First-principles data

hybrid DFT (HSE06) predicts that Ba₂MnTeO₆ (space group Fm3̄m, #225) (+1.5% biaxial (001) strain at constant perpendicular cell length) (remark: not the ground state) has a minimum optical phonon frequency ω_min at the Γ point (imaginary modes negative) of 87.02 cm⁻¹.
hybrid DFT (HSE06) gives InGaPAs (space group Pmm2, #25) a theoretical energy gap of 1.11 eV.
hybrid DFT (HSE06) gives Ga₂GeSe (space group I4̄2d, #122) an E_f of -0.35 eV atom⁻¹.
DFT (r2SCAN) gives Pt3TeSe5 (space group P3m1) (remark: doubtful: it includes the strain energy of another functional's geometry) an E_f of -0.42 eV atom⁻¹.